Calculated properties

1. amorphous Al3O3N, one Kr atom, at one cell's bottleneck, in a ring of 5 Al, 3 N and 2 O atoms, centred 1.85 Å from the nearest atom of the undisturbed glass, closest contact Kr to Al 2.33 Å: transition-state theory on r2SCAN+rVV10 (remark: not checked against measurements; a learned potential made the glass; bonds of the glass change; a lower path may be missing; uncertain by an order of magnitude or more; a real film may be far more permeable) log10 permeability coefficient (mol m⁻¹ s⁻¹ Pa⁻¹) for that cell at 25 °C, dilute gas -147.3, log10 permeability coefficient (mol m⁻¹ s⁻¹ Pa⁻¹) for that cell at 200 °C, dilute gas -98.3, log10 permeability coefficient (mol m⁻¹ s⁻¹ Pa⁻¹) for that cell at 400 °C, dilute gas -73.5
2. Ruddlesden-Popper Sr<sub>5</sub>Ti<sub>4</sub>O<sub>13</sub> with 1 Ti replaced by Sn per 2 formula units, stress-free, space group C2, the ideal Ruddlesden-Popper cell's axes a ≤ b, single domain at 0 K and fixed strain: r2SCAN+rVV10 with PBEsol's Born charges and ε∞ (remark: this method missed its lab check; functionals disagree on whether it's polar) effective k value along b over ±1 MV/cm 125, induced dielectric polarization P<sub>ind</sub> (E ∥ b, 1 MV/cm) 10.98 μC cm⁻², ESD at 1 MV/cm along b 4.31 J/cm³